AuAl3O6 (P-1), at 2 GPa by DFT (r2SCAN) -> spectral reflectance at 589 nm 16.47 %, refractive index n (λ = 589 nm) 2.365, extinction coefficient at 589 nm 0.053, refractive index n (λ = 193 nm) 1.562, extinction coefficient at 193 nm 0.952
NiFr2H4 (I4/mmm), at 1.5 GPa by DFT (r2SCAN) -> spectral reflectance at 589 nm 11.44 %, refractive index n (λ = 589 nm) 1.991, extinction coefficient at 589 nm 0.214, refractive index n (λ = 193 nm) 1.896, extinction coefficient at 193 nm 0.460
ordered Sc2Al0.5In0.5Si2 (P4/m), +2.25% shear strain between [110] and [001] by DFT (r2SCAN) -> spectral reflectance at 589 nm 52.34 %, refractive index n (λ = 589 nm) 3.847, extinction coefficient at 589 nm 2.966, refractive index n (λ = 193 nm) 1.574, extinction coefficient at 193 nm 2.437
Mg2InSbO6 (R3), -1% uniaxial strain along [0001] by HSE06+BSE -> spectral reflectance at 589 nm 11.07 %, refractive index n (λ = 589 nm) 1.997
AgPt5 (Cmmm) by DFT (LDA) -> spectral reflectance at 589 nm 74.65 %, refractive index n (λ = 589 nm) 1.982, extinction coefficient at 589 nm 4.731, refractive index n (λ = 193 nm) 1.654, extinction coefficient at 193 nm 1.355
Zn2Co3Nb2 (R-3m), no spin by DFT (PBEsol) -> spectral reflectance at 589 nm 51.88 %, refractive index n (λ = 589 nm) 4.000, extinction coefficient at 589 nm 2.873, refractive index n (λ = 193 nm) 1.090, extinction coefficient at 193 nm 2.419
CdTlZr4C2 (P-6m2) by DFT (r2SCAN) -> spectral reflectance at 589 nm 47.38 %, refractive index n (λ = 589 nm) 2.975, extinction coefficient at 589 nm 2.611, refractive index n (λ = 193 nm) 1.788, extinction coefficient at 193 nm 1.999
Hf3NbAl12 (Im-3m), on the lattice of Ti3NbAl12 by DFT (PBEsol) -> spectral reflectance at 589 nm 49.15 %, refractive index n (λ = 589 nm) 2.475, extinction coefficient at 589 nm 2.719, refractive index n (λ = 193 nm) 1.154, extinction coefficient at 193 nm 2.818
rhombohedral BiAgSe2, at 3 GPa by DFT (PBEsol) -> spectral reflectance at 589 nm 68.74 %, refractive index n (λ = 589 nm) 6.068, extinction coefficient at 589 nm 5.263, refractive index n (λ = 193 nm) 1.125, extinction coefficient at 193 nm 1.490
InSc2CSn (P4/mmm) by AM05 -> spectral reflectance at 589 nm 55.54 %, refractive index n (λ = 589 nm) 3.414, extinction coefficient at 589 nm 3.352, refractive index n (λ = 193 nm) 1.213, extinction coefficient at 193 nm 2.034
Sc5GeS4 (I4/m) by r²SCAN-L -> spectral reflectance at 589 nm 31.70 %, refractive index n (λ = 589 nm) 2.523, extinction coefficient at 589 nm 1.538, refractive index n (λ = 193 nm) 1.949, extinction coefficient at 193 nm 1.702
YMg3Te4 (Cmmm), +1% biaxial strain in the (001) plane by DFT (PBEsol) -> spectral reflectance at 589 nm 25.91 %, refractive index n (λ = 589 nm) 3.049, extinction coefficient at 589 nm 0.255, refractive index n (λ = 193 nm) 1.172, extinction coefficient at 193 nm 2.213
ordered HfGe0.75Sn0.25 (Cmm2) by DFT (r2SCAN) -> spectral reflectance at 589 nm 48.21 %, refractive index n (λ = 589 nm) 3.438, extinction coefficient at 589 nm 2.619, refractive index n (λ = 193 nm) 1.624
Sn2MoS2Se4 (P3m1), at 3 GPa by rev-vdW-DF2 -> spectral reflectance at 589 nm 41.96 %, refractive index n (λ = 589 nm) 4.122, extinction coefficient at 589 nm 1.475, refractive index n (λ = 193 nm) 1.589, extinction coefficient at 193 nm 2.397
ordered Al0.875In0.125As (P-3m1) by DFT (LDA) -> spectral reflectance at 589 nm 59.55 %, refractive index n (λ = 589 nm) 3.513, extinction coefficient at 589 nm 3.791, refractive index n (λ = 193 nm) 0.830, extinction coefficient at 193 nm 2.759
wurtz-stannite ZnCu2GeSe4 by rVV10 -> spectral reflectance at 589 nm 31.50 %, refractive index n (λ = 589 nm) 3.073, extinction coefficient at 589 nm 1.164, refractive index n (λ = 193 nm) 1.735, extinction coefficient at 193 nm 2.062
Pb2TiLiO6 (I4/m) by DFT (r2SCAN) -> spectral reflectance at 589 nm 33.84 %, refractive index n (λ = 589 nm) 1.825, extinction coefficient at 589 nm 1.747, refractive index n (λ = 193 nm) 1.903, extinction coefficient at 193 nm 0.826
HgAg2GeTe4 (Pmn21) by mBEEF -> spectral reflectance at 589 nm 33.86 %, refractive index n (λ = 589 nm) 3.411, extinction coefficient at 589 nm 1.082, refractive index n (λ = 193 nm) 1.483, extinction coefficient at 193 nm 1.928
β-IrTi (Pm-3m) by DFT (LDA) -> spectral reflectance at 589 nm 46.90 %, refractive index n (λ = 589 nm) 3.963, extinction coefficient at 589 nm 2.285, refractive index n (λ = 193 nm) 1.104, extinction coefficient at 193 nm 2.496
GaIn2Sc9N3 (P-3m1) by DFT (PBEsol) -> spectral reflectance at 589 nm 52.96 %, refractive index n (λ = 589 nm) 4.248, extinction coefficient at 589 nm 2.929, refractive index n (λ = 193 nm) 1.137, extinction coefficient at 193 nm 2.034
In2Ca3O6 (I4/mmm), at 6 GPa by hybrid DFT (HSE06) -> spectral reflectance at 589 nm 9.899 %, refractive index n (λ = 589 nm) 1.918, extinction coefficient at 589 nm 0.000, refractive index n (λ = 193 nm) 2.297, extinction coefficient at 193 nm 0.339
Ru6CoNi (Pm-3) by DFT (r2SCAN) -> spectral reflectance at 589 nm 71.29 %, refractive index n (λ = 589 nm) 2.474, extinction coefficient at 589 nm 4.734, refractive index n (λ = 193 nm) 0.771, extinction coefficient at 193 nm 2.463
Rh3In4 (R-3m) by DFT (LDA) -> spectral reflectance at 589 nm 51.71 %, refractive index n (λ = 589 nm) 2.148, extinction coefficient at 589 nm 2.808, refractive index n (λ = 193 nm) 1.716, extinction coefficient at 193 nm 2.223
MgSiO3 post-perovskite by DFT (PBEsol) -> spectral reflectance at 589 nm 9.168 %, refractive index n (λ = 589 nm) 1.869, extinction coefficient at 589 nm 0.000, refractive index n (λ = 193 nm) 2.096, extinction coefficient at 193 nm 0.153 [expt.: MgSiO3 (clinoenstatite, P21/c): refractive index 1.654 (at 589 nm)]
Ba2CuFeO3S (P4/nmm), -2.4% biaxial strain in the (100) plane by DFT (PBEsol) -> spectral reflectance at 589 nm 24.19 %, refractive index n (λ = 589 nm) 2.894, extinction coefficient at 589 nm 0.325, refractive index n (λ = 193 nm) 2.081, extinction coefficient at 193 nm 1.054
Ga3AgIr4 (P4/mmm) by SCAN+rVV10 -> spectral reflectance at 589 nm 46.98 %, refractive index n (λ = 589 nm) 3.159, extinction coefficient at 589 nm 2.556, refractive index n (λ = 193 nm) 2.315, extinction coefficient at 193 nm 2.008
Ga3AlNAs3 (R3m) by LAK -> spectral reflectance at 589 nm 27.68 %, refractive index n (λ = 589 nm) 3.185, extinction coefficient at 589 nm 0.317, refractive index n (λ = 193 nm) 1.756, extinction coefficient at 193 nm 2.473
Al2In4N3As3 (P3m1) by DFT (PBEsol) -> spectral reflectance at 589 nm 28.76 %, refractive index n (λ = 589 nm) 3.253, extinction coefficient at 589 nm 0.420, refractive index n (λ = 193 nm) 1.523, extinction coefficient at 193 nm 2.264
HfZrSi2O8 (P-42m), on the lattice of HfZrTi2O8 by DSH -> spectral reflectance at 589 nm 12.55 %, refractive index n (λ = 589 nm) 2.097, extinction coefficient at 589 nm 0.000, refractive index n (λ = 193 nm) 2.383, extinction coefficient at 193 nm 0.196
Cu2ZnSnSe4 (Pmn21) by DFT (PBEsol) -> spectral reflectance at 589 nm 32.30 %, refractive index n (λ = 589 nm) 3.333, extinction coefficient at 589 nm 0.958, refractive index n (λ = 193 nm) 1.782, extinction coefficient at 193 nm 2.209
ZrAu3NaSe2S2 (Cmm2) by hybrid DFT (HSE06) -> spectral reflectance at 589 nm 22.40 %, refractive index n (λ = 589 nm) 2.783, extinction coefficient at 589 nm 0.187, refractive index n (λ = 193 nm) 1.815, extinction coefficient at 193 nm 1.257
BaGe2O3 (C2/c), at 2 GPa by G0W0+BSE -> spectral reflectance at 589 nm 16.45 %, refractive index n (λ = 589 nm) 2.364